When a neutral Li vacancy in Li2ZnGeO4 (space group Pmn21) (32-atom cell) is calculated with r²SCAN+D3(BJ), the theoretical widest gap near the Fermi level is 3.689 eV and the theoretical gap between filled and empty levels is 0.000 eV.
When BaSrMgS2I2 (space group No. 107) is calculated with PBEsol, the mean electronic relative permittivity is 4.938, the long-wavelength refractive index (mean over directions) is 2.222 and the birefringence (extraordinary less ordinary index) is 0.031.
When an antimony dopant on a germanium site (site 2 of 3) in Ca2Pt3PdGe4 (space group No. 21) (1-in-12 replacement) is calculated with r²SCAN, the substitution energy is 0.4 eV.
When the (100) surface of SnGe3 (space group C2) (10.4 Å film, hydrogen-capped) is calculated with HISS, the theoretical band gap is 1.4 eV.
We ran OFR2 on TaW2 (space group No. 12) and found that its density of states within about 0.2 eV of the Fermi level is 0.420 states/eV per atom.
When Ti3Ir2NiInAl2 (space group No. 38) is calculated with BLYP, the density of states within about 0.4 eV of the Fermi level is 0.474 states/eV per atom.
When a strontium dopant on a vanadium site in t-lanthanum vanadate (1-in-6 replacement) is calculated with PBEsol, the net spin moment of the cell is 3 μB and the largest spin moment on one atom is 0.873 μB.
When Rh2Pd7 (space group No. 162) is calculated with r²SCAN, the theoretical band gap is 0.0 eV.